Calculated properties

Within r²SCAN+rVV10, Ag(100)/La2SiO5(010), lattice match 3 (remark: this method failed a lab check: work of separation) is found to have an ideal work of separation (W_sep) of 0.697 J m⁻².

V3Ge(110)/SrHg(110) was studied in r²SCAN+rVV10, where its ideal work of separation (W_sep) equals 2.13 J m⁻², its closest atomic contact across the interface equals 2.68 Å and its Φ(V3Ge) − Φ(SrHg) equals 0.836 eV.

Ibam Ba2ZnBi2(010) on P21/c TaON(100) was studied in r²SCAN+rVV10, where its ideal work of separation (W_sep) equals 1.06 J m⁻², its closest atomic contact across the interface equals 2.57 Å and its interface dipole barrier equals -1.98 eV.

HfS2(0001)/SnO2(100) was studied in r²SCAN+rVV10, where its ideal work of separation (W_sep) equals 0.290 J m⁻², its closest atomic contact across the interface equals 3.06 Å and its interface dipole barrier equals -0.402 eV.

P63/mmc PdTe(10-10) on Ia-3 La2O3(110) was studied in r²SCAN+rVV10 (remark: this method failed a lab check: work of separation), where its ideal work of separation (W_sep) equals 0.820 J m⁻².

Fm-3m CsF(100) on P42/mnm TiO2(100) was studied in r²SCAN+rVV10, where its ideal work of separation (W_sep) equals 0.204 J m⁻², its closest atomic contact across the interface equals 3.35 Å and its interface dipole barrier equals -0.476 eV.

Within r²SCAN+rVV10, BeTe(100)/hexagonal CuAlO2(10-10) is found to have an ideal work of separation (W_sep) of 0.959 J m⁻², a closest atomic contact across the interface of 1.56 Å and an interface dipole barrier of 1.49 eV.

Within r²SCAN+rVV10, Pt5Se4(001)/V3B4(001) is found to have an ideal work of separation (W_sep) of 2.83 J m⁻², a closest atomic contact across the interface of 2.37 Å and a Φ(Pt5Se4) − Φ(V3B4) of 1.24 eV.

In(110)/ThGe(100) was studied in r²SCAN+rVV10, where its ideal work of separation (W_sep) equals 1.40 J m⁻², its closest atomic contact across the interface equals 2.91 Å and its Φ(In) − Φ(ThGe) equals 0.249 eV.

Within r²SCAN+rVV10, Ti2GaN(0001)/BaAg5(0001) is found to have an ideal work of separation (W_sep) of 3.22 J m⁻², a closest atomic contact across the interface of 2.84 Å and a Φ(Ti2GaN) − Φ(BaAg5) of 0.723 eV.

Within r²SCAN+rVV10, Pnnm FeP2(010) on P63/mmc MoS2(0001) is found to have an ideal work of separation (W_sep) of 0.374 J m⁻², a closest atomic contact across the interface of 3.28 Å and an interface dipole barrier of -0.0400 eV.

TbAs(100)/YInO3(10-10) was studied in r²SCAN+rVV10 (remark: this method failed a lab check: work of separation), where its ideal work of separation (W_sep) equals 0.987 J m⁻².

Ag(100)/AlInAs2(112) [zincblende (110)], lattice match 4 was studied in r²SCAN+rVV10 (remark: this method failed a lab check: work of separation), where its ideal work of separation (W_sep) equals 1.15 J m⁻².

TeO3(01-12)/MnF2(100) was studied in r²SCAN+rVV10, where its ideal work of separation (W_sep) equals 1.46 J m⁻², its closest atomic contact across the interface equals 1.93 Å and its interface dipole barrier equals 2.79 eV.

Within r²SCAN+rVV10, Hf(0001)/GaP(110) (remark: this method failed a lab check: work of separation) is found to have an ideal work of separation (W_sep) of 2.86 J m⁻².

Within r²SCAN+rVV10, YN(100)/LiCl(100) is found to have an ideal work of separation (W_sep) of 1.13 J m⁻², a closest atomic contact across the interface of 2.22 Å and an interface dipole barrier of -1.27 eV.